Computed values

- Au3In2Ga2 (C2/m): r²SCAN occupation n_5d per Au atom 9.6, EF-referenced center of mass of the occupied Au 5d partial DOS -5.23 eV, occupation n_5s per In atom 1.4, EF-referenced center of mass of the occupied In 5s partial DOS -5.25 eV, occupation n_5p per In atom 1.9, EF-referenced center of mass of the occupied In 5p partial DOS -3.86 eV
- F43 Sr13 Y6 (R3): HSE theoretical band gap Eg 1.2 eV